DFT results

According to r²SCAN+rVV10, NaGaSn7 (P31) has a calculated direct band gap of 0.79 eV.

According to r²SCAN, Sr3Y2Sb4 (P-3m1, #164) has a D_calc of 4.47 g/cm3, an energy relative to competing phases of 209 meV per atom, a cohesive energy E_c of 3.76 eV atom⁻¹ and a total density of states (TDOS) at E_F of 0.43 per eV per atom.

According to r²SCAN, BaGe2NbN5 (P21/c) has an atomic volume of 16 Å³ per atom.

According to r²SCAN, RaRhCuH6 (I4/mcm, #140) has an E_form of -0.3 eV atom⁻¹.

According to HSE, KBiScOsO6 (R3, #146) has an E_form of -1.8 eV atom⁻¹.

At the r²SCAN level, MnCoB (Ima2, #46) shows a magnetization M of 1.4 Bohr magnetons per atom.

At the GGA-PBEsol level, Zr3O (P6_222, #180) shows a magnetization M of 0.0 Bohr magnetons per atom.

At the r²SCAN+U level, cobalt arsenate (P-1, #2) (remark: the crystal is unstable) shows an energy cost of O2 loss of 3.42 eV per molecule.

According to the learned potential PET-MAD, at its own relaxed structure and not DFT's, BaZnSb2O5 (C2/c, #15) has a MLIP-relaxed volume of 18.49 Å³ per atom, a formation energy from a machine learning potential at its own optimized geometries of -1.872 eV atom⁻¹ and a machine-learned force field energy above the hull of competing phases at MLFF-optimised geometries of 33 meV per atom.

At the r²SCAN level, Mn4SiB (P3m1) shows a shear elastic modulus of 46 GPa and an E of 122 GPa.

According to r²SCAN, Zr2CuSi (I-4m2, #119) has a calculated band gap E_g of 0.0 eV.

According to r²SCAN+U, Ca2Cu3Mn3Ti2Tc6O24 (P2) has an atomic volume of 11 Å³ per atom.

At the r²SCAN level, Y3Ni6N (P2_1/m, #11) shows an E_form of -0.4 eV atom⁻¹.

According to r²SCAN+rVV10, MgGa2SiAs4 (I-42m, #121) has a shear elastic modulus of 39 GPa and an E of 99 GPa.

According to r²SCAN+rVV10, MgGeBi2 (R3m) has a D_calc of 7.36 g/cm3, an energy relative to competing phases of 121 meV per atom, a cohesive energy E_c of 2.75 eV atom⁻¹ and a total density of states (TDOS) at E_F of 0.29 per eV per atom.

At the mBJ level, BaYAuTe3 (Cmcm, #63) shows a calculated TB-mBJ direct–fundamental bandgap difference ΔE_g of 0.25 eV.